Computed values

formula, system, method, remark, difference in gas-referenced transition-state energy between the covered and clean surfaces (covered − clean) [eV]
formation of CH2OH* and H* from CH3OH* on the Mo(321) slab with Cp preadsorbed at a surface density of 2.4 nm⁻², 1.67 nm² cell, RPBE//rev-vdW-DF2, the layer has a lower arrangement that the search missed; the clean surface's cell may differ in width, 0.93
reaction Ru(Me-amd)2(CO)2* → Ru(CH3NC(CH3)NCH2)(Me-amd)(CO)2* + H* on Ru(0001) precovered with 13.2 Al per nm², "1.59 nm² cell, Me-amd: N,N'-dimethylacetamidinate", RPBE//rev-vdW-DF2, "the barrier may be too high, as the path starts above the reactants' lowest state; the surface itself rearranges; the layer rearranges into a higher form than its reference, and a lower one may exist; the search may have missed a lower arrangement of the layer; the clean surface was searched harder than the layer; it binds differently on the clean surface", 3.10
CO2* → CO* + O* on Ir(211) precovered with 9.1 O/nm², 1.09 nm² cell, RPBE//rev-vdW-DF2, "the layer has a lower arrangement that the search missed; the layer rearranges into a higher form than its reference, and a lower one may exist; the search may have missed a lower arrangement of the layer; it binds differently on the clean surface", 1.77
reaction Rh(MeCp)(chd)* → Rh(MeCp)* + chd* on Rh(111) precovered with 7.6 O per nm², "1.57 nm² cell, chd: 1,3-cyclohexadiene", RPBE//rev-vdW-DF2, the layer has a lower arrangement that the search missed; the search may have missed a lower arrangement of the layer; DFT didn't follow the whole path; it binds differently on the clean surface; the clean surface's value is doubtful, -0.20
reaction Si2Cl6* → 2 SiCl3* on Si-terminated PtSi(011) (axes b < a < c) precovered with 5.7 Cl per nm², 1.58 nm² cell, rev-vdW-DF2, "this method missed its lab check on clean surfaces' barriers; the layer rearranges into a higher form than its reference, and a lower one may exist; a lower path, on which other bonds change too, may exist; the clean surface's value is doubtful; it binds differently on the clean surface", 3.41
the reaction SiH3N(CH3)2* → SiH2N(CH3)2* + H* on Si-terminated tetragonal MoSi2(112) precovered with 8.1 CO per nm², 1.24 nm² cell, optB88-vdW//rev-vdW-DF2, "the same calculation in rev-vdW-DF2 missed its lab check on clean surfaces' barriers; the layer has a lower arrangement that the search missed; the surface itself rearranges; counts from the reactant's rearranged layer; the top may be too high, as its layer is in a higher form than the reactant's; may include a further rebuilding of the surface; only an estimate, as no saddle converged; it binds differently on the clean surface", 1.29
reaction SiCl* → Cl* + Si* on Si-terminated NiSi2(111) precovered with 15.6 Si per nm², 1.15 nm² cell, rev-vdW-DF2, "this method missed its lab check on clean surfaces' barriers; the barrier may be too high, as the path starts above the reactants' lowest state", 0.84
reaction dmap* → CH3N(CH3)CH2C(CH3)O* + H* on Al/Ni-terminated NiAl(110) precovered with 2.4 dmap per nm², "1.64 nm² cell, dmap: 1-dimethylamino-2-propoxide", optB88-vdW//rev-vdW-DF2, "the same calculation in rev-vdW-DF2 missed its lab check on clean surfaces' barriers; the layer has a lower arrangement that the search missed; the layer rearranges into a higher form than its reference, and a lower one may exist; it binds differently on the clean surface; the clean surface's cell may differ in width", 0.79
reaction Ti(N(CH3)2)2Cl2* → Ti(N(CH3)2)2Cl* + Cl* on Si-terminated C54-TiSi2(111) precovered with 7.3 CH3 per nm², 1.36 nm² cell, RPBE//rev-vdW-DF2, "the layer has a lower arrangement that the search missed; the surface itself rearranges; counts from the reactant's rearranged layer; the top may be too high, as its layer is in a higher form than the reactant's; may include a further rebuilding of the surface; it binds differently on the clean surface", 1.81
the reaction SiH3CH3* → CH3* + SiH3* on Ni/Si-terminated NiSi(111) precovered with 1.9 (Cp) per nm², 1.54 nm² cell, optB88-vdW//rev-vdW-DF2, "the same calculation in rev-vdW-DF2 missed its lab check on clean surfaces' barriers; the clean surface was searched harder than the layer; only an estimate, as no saddle converged; the clean surface's cell may differ in width; it binds differently on the clean surface", -0.39
reaction Si2H6* + Cl* → SiH3SiH2* + HCl* on Si-terminated NbSi2(10-12) precovered with 9.1 Cl per nm², 1.53 nm² cell, RPBE//rev-vdW-DF2, "the layer has a lower arrangement that the search missed; the barrier may be too high, as the path starts above the reactants' lowest state; the surface itself rearranges; the layer rearranges into a higher form than its reference, and a lower one may exist; the search may have missed a lower arrangement of the layer; may include a further rebuilding of the surface; it binds differently on the clean surface", 2.13
AlH(CH3)2* → AlH(CH3)* + CH3* step on a mixed Al/Sc-terminated Al3Sc(111) slab carrying 4.3 co-adsorbed N(CH3)2 per nm², 1.16 nm² cell, rev-vdW-DF2, "this method missed its lab check on clean surfaces' barriers; the barrier may be far too high, as the path may not begin at the reactant's lowest pose; the surface itself rearranges; it binds differently on the clean surface", 1.02